## CaCu2Ga (No. 166)
MACE-MPA-0 (machine-learned potential) results
ΔHf: -0.27 eV atom⁻¹

## Ba2OPo (No. 129)
RS-DDH results
calculated Eg (direct): 2.669 eV

## NbMoS2Se2 (No. 160)
DFT (LDA) results
mean density of states in a window of roughly ±0.2 eV centred on EF: 0.474 states/eV per atom

## Lu3NiGa2Mg3 (No. 189)
DFT-PBEsol results
V/N: 20.1 Å^3/atom

## PbS (Pm-3m), at 1.5 GPa
DFT (LDA) results
remark: doubtful
mean density of states in a window of roughly ±0.2 eV centred on EF: 0.408 states/eV per atom

## Mn7Ge (No. 225)
DFT-r2SCAN results
V/N: 15.2 Å^3/atom

## In2Ga2S3Te (Pm)
DFT-r2SCAN results
ΔHf: -0.57 eV atom⁻¹

## Cu2ZnSnSSe3 (No. 1), uniaxially strained by -1% along [001]
DFT-r2SCAN results
V/N: 22.2 Å^3/atom

## CsK2RhO2 (I4/mmm), +3% biaxial strain in the (001) plane, other dimensions held
SCAN+rVV10 results
highest spin magnetic moment among all atomic sites: 1.384 μ_B

## Ni2Cu4Al9 (P-3m1)
DFT-PBEsol results
ΔHf: -0.35 eV atom⁻¹

## Cs4MgAs2 (No. 166)
DFT-HSE06 results
calculated Eg (direct): 1.276 eV

## Pb3SnTe4 (No. 12), -1% equibiaxial strain in (001)
TASK results
calculated band gap Eg: 1.10 eV

## Pb2FeTaO6 (Pmm2), +2% uniaxial strain along [001], other dimensions held
DFT-PBEsol results
remark: not the ground state
magnetic moment: 0.41 μB/atom

## Ba3In2Bi4 (C2/m)
DFT-PBEsol results
ΔHf: -0.67 eV atom⁻¹

## InGa4AsPSb3 (P1)
DFT-PBEsol results
remark: doubtful: it relaxed to a cell whose proportions differ from the given one's by over 8%
V/N: 26.5 Å^3/atom

## Mg2Al2MnS6 (C2/m)
MACE-MPA-0 (machine-learned potential) results
ΔHf: -1.08 eV atom⁻¹